DFT results

According to DFT (r2SCAN), IrCu2 (C2/m) (remark: without LO-TO splitting) has a highest Γ-point phonon frequency of 246 1/cm.

At the hybrid DFT (HSE06) level, tetragonal K2BaTa2O7 (No. 139) (at 4 gigapascals) (remark: without LO-TO splitting) shows a highest Γ-point phonon frequency of 853 1/cm.

At the DFT-PBEsol level, cubic LiTaRuPb (No. 216) (remark: without LO-TO splitting) shows a highest Γ-point phonon frequency of 397 1/cm.

According to rigid-ion Morse (force field), rhombohedral MgSc2ZrO6 (No. 146) (remark: without LO-TO splitting) has a highest Γ-point phonon frequency of 788 1/cm.

According to DFT (r2SCAN), rhombohedral GaAl6P4As3 (No. 160) (+1% equibiaxial strain in (11-20)) (remark: without LO-TO splitting) has a highest Γ-point phonon frequency of 463 1/cm.

At the rev-vdW-DF2 level, orthorhombic B4PAsSb2 (No. 25) (at 6 gigapascals) (remark: without LO-TO splitting) shows a highest Γ-point phonon frequency of 720 1/cm.

According to PET-OMAD-S (machine-learned potential), orthorhombic GaSc3InN5 (No. 44) (remark: without LO-TO splitting) has a highest Γ-point phonon frequency of 639 1/cm.

At the hybrid DFT (HSE06) level, cubic Ti6PdIn (No. 200) (remark: without LO-TO splitting) shows a highest Γ-point phonon frequency of 328 1/cm.